{"formula": "lead tin telluride (Pb5SnTe6)", "sg": "C2/m", "case": "biaxial ε∥ = +2.25%, (100) plane", "xc": "N12", "volume [Å³ per atom]": 34.4}
{"formula": "chalcopyrite CuGaSe2", "sg": "I-42d", "case": "biaxial ε∥ = +0.75%, (110) plane", "xc": "GGA-PBEsol", "energy relative to the unstrained cell [meV/atom]": 0.976, "mean in-plane stress, positive in tension [GPa]": 0.965}
{"formula": "Al3AuCuNiZr3", "sg": "P-6", "xc": "GGA-PBEsol", "formation energy [eV per atom]": -0.62}
{"formula": "potassium gallium tin sulfide (KGaSnS4)", "sg": "I-4", "case": "biaxial ε∥ = +0.75%, (001) plane", "xc": "r²SCAN", "lattice constant a [Å]": 6.825, "lattice constant c [Å]": 8.608, "density [g/cm³]": 2.947, "mean distance to the nearest neighbour [Å]": 2.431, "shortest distance from K to its first shell of neighbours [Å]": 3.128, "longest distance from K to its first shell of neighbours [Å]": 3.128, "lab value": "unstrained KGaSnS4 (cubic, Pa-3): density = 3.19 g/cm³ (single crystal, calculated from X-ray cell)"}
{"formula": "lanthanum gold oxide (LaAuO)", "sg": "P4/nmm", "xc": "HISS", "elastic constant C13 [GPa]": 56.18, "elastic constant C33 [GPa]": 113.0, "elastic constant C44 [GPa]": 10.64, "Poisson's ratio (Hill average)": 0.361, "longitudinal speed of sound in a polycrystal [km/s]": 3.413, "transverse speed of sound in a polycrystal [km/s]": 1.591}
{"formula": "Mg2CoZn3", "sg": "R-3m", "xc": "PBEsol+DMFT", "largest lasting moment of a d shell in the paramagnet [μB]": 0.231, "largest instantaneous moment of a d shell [μB]": 1.333, "mass enhancement of the quasiparticles": 1.362}
{"formula": "magnesium iron fluoride (MgFeF6)", "sg": "R-3", "xc": "GGA-PBEsol", "remark": "without LO-TO splitting", "highest zone-center phonon frequency [cm⁻¹]": 614}
{"formula": "Pb3SnSe4", "sg": "R-3m", "case": "-3% biaxial strain in the (0001) plane", "xc": "BEEF-vdW", "calculated band gap [eV]": 0.00}
{"formula": "MnBeZn2O4", "sg": "I-42m", "case": "-2.4% uniaxial strain along [110], other dimensions held", "xc": "MS1", "calculated band gap [eV]": 0.44}
{"formula": "calcium silver arsenide (CaAg2As2)", "sg": "P-3m1", "xc": "r²SCAN", "density of states within about 0.2 eV of the Fermi level [states/eV per atom]": 0.536, "Drude plasma energy (mean over directions) [eV]": 4.196, "Drude plasma energy (in the basal plane) [eV]": 4.239, "Drude plasma energy (along c) [eV]": 4.108, "resistivity times mean free path, ρλ (mean over directions) [10⁻¹⁶ Ω m²]": 15.89, "resistivity times mean free path, ρλ (in the basal plane) [10⁻¹⁶ Ω m²]": 15.33}
{"formula": "scandium nickel germanide (Sc2Ni2Ge)", "sg": "Immm", "xc": "GGA-PBEsol", "lowest optical phonon at the zone centre (negative if imaginary) [cm⁻¹]": 113.9}
{"formula": "Ta-V-Cu-Zn compound TaVCu6Zn4", "sg": "I4/mmm", "case": "shear strain of +2.4% between the [110] and [001] directions", "xc": "r²SCAN", "remark": "without LO-TO splitting", "highest zone-center phonon frequency [cm⁻¹]": 280}
{"formula": "BaSrTiTe2Se2", "sg": "P21", "xc": "r²SCAN", "formation energy [eV per atom]": -1.70}
{"formula": "Rh5Cu", "sg": "P4/mmm", "xc": "MS-PBEl", "formation energy [eV per atom]": 0.04}
{"formula": "lanthanum yttrium copper sulfide (LaYCu2S4)", "sg": "P-3m1", "case": "biaxial ε∥ = -0.75%, (11-20) plane", "xc": "r²SCAN", "strain normal to the (11-20) plane [%]": 0.880}
{"formula": "InGa2Al3Sb6", "sg": "Pmm2", "xc": "GGA-PBEsol", "mean electron effective mass [electron masses]": 0.04}